* Ir3Si in I4/mcm, Ru incorporated on the Si sublattice (RuSi), 1 out of 8: PBEsol+DMFT largest screened d-shell local moment in the paramagnetic phase 0.445 μB, maximum instantaneous local moment of a d shell 1.584 μB